DFT results

Formula	Space group	Case	Theory	Remark	Work function [eV]
NpS (neptunium monosulfide)	Fm-3m	(001) facet, 13.5 Å thick layer	PBEsol+D4	-	2.94
(100) Au5Ag2Cu surface	I4/mmm	6.0 Å thick layer	HSE06	-	4.66
Cu3Si (tricopper silicide)	-	(0001)-oriented film, approx. thickness 8 Å, Au instead of the outermost Cu	PBEsol	doubtful	5.07
RhCu4Al5	-	(110)-oriented film, t_film ≈ 9 Å, surface ∥ parent {310}_cubic, outermost Cu → Ni	MGGAC	-	4.38
Ni5GeAs2	-	(001)-oriented film, thickness ≈ 11 Å, indices referred to the ordered cell	r2SCAN	-	5.05
Pt3Ag2	I4/mmm	(110) surface, 7.8 Å film	HISS	-	5.00
Sc2SeS	P63/mmc	(11-20) surface, 7.3 Å film	LDA	-	3.48
(11-20) LaNiGa surface	P6_3/mmc	4.3 Å thick layer	PBEsol	-	3.58
(001) NaCl-type scandium monoarsenide surface	-	13.5 Å thick layer	r2SCAN	-	4.34
(101) Au2In surface	I4/mcm	6.8 Å thick layer	HSE06	-	4.46
(10-11) WRh3 surface	P6_3/mmc	6.4 Å thick layer	PBEsol	-	4.71
(010) Ag2AsS3 surface	Imm2	5.7 Å thick layer	PBEsol	-	5.43
(100) TaFeSi surface	Pnma	6.1 Å thick layer	PBEsol+SOC	doubtful: the result may owe much to the strain of another method's geometry	4.88
(10-11) Nb6Ru7 surface	R-3m	4.4 Å thick layer	HSE06	-	3.95
InSnCrF6	P3	freestanding sheet, 2-layer slab	rev-vdW-DF2	doubtful	7.40
(100) TaNbIn surface	I4mm	6.9 Å thick layer	r2SCAN	-	3.55
(11-20) Sc3HfSn2C2 surface	P3m1	5.0 Å thick layer	HISS	-	3.19
(100) BaIr2In5 surface	Immm	10.9 Å thick layer	r2SCAN	-	3.84
SrLa2	-	(110)-oriented film, ~8 Å thick	PBEsol	-	2.77
(110) Zr2CoGa surface	P2_1/m	9.1 Å thick layer	r2SCAN+rVV10	-	4.62
Li2CdGe	Fm-3m	(110) surface, 6.7 Å film	r2SCAN+rVV10	doubtful	4.03
(10-11) Au4InGa2 surface	R-3m	3.6 Å thick layer	r2SCAN	-	4.48
(100) Ni2Cu13 surface	P-1	8.1 Å thick layer	SOGGA	-	4.60
(100) GaAl2P2Sb surface	I-4m2	6.0 Å thick layer	PBEsol	doubtful	4.97
BaIr2Sn2	-	(010)-oriented film, ~12 Å thick, indexed on the ordered crystal's axes, outermost Sn replaced by Pb	PBEsol	-	3.77
(110) Heusler TaNi2Ga surface	-	4.2 Å thick layer	r2SCAN+rVV10	-	4.81
(110) HfTi3Cu2 surface	P4mm	6.3 Å thick layer	vdW-DF3-opt1	-	4.11
BaPtZn	P-6m2	(11-20) surface, 13.2 Å film	HISS	doubtful	2.77
Au2Ag6Sb	-	(010)-oriented film, ~13 Å thick, indexed on the ordered crystal's axes, outermost Ag replaced by Mg	PBEsol	-	3.43
HfGe2 (hafnium digermanide)	P6_222	(0001) facet, 16.3 Å thick layer	PBEsol	-	3.85
AgS2	Fmmm	freestanding sheet, 3-layer slab	rVV10	-	5.57
(010) IrPTe surface	Pmn2_1	14.7 Å thick layer	LDA	-	4.78